heavily Ge-doped InAlP2 (P-4m2) with 3.12% substitution on the Al sublattice (3.4×10²⁰ cm⁻³), ordered alloy, neutral dopants in a periodic supercell, undoped r2SCAN lattice parameters, without SOC by DFT (r2SCAN) (remark: not checked against measurements) -> computed average majority-spin Ge s-level energy in the gap above the valence-band edge 1.55 eV, computed lower band edge of the majority-spin Ge s defect band within the gap, above E_V 1.32 eV, computed top of the majority-spin Ge s impurity band in the band gap, measured from the valence band maximum 1.63 eV, occupation of the Ge s level in the gap, majority spin 95 %, fraction of the majority-spin Ge s in-gap state localized on Ge 28 %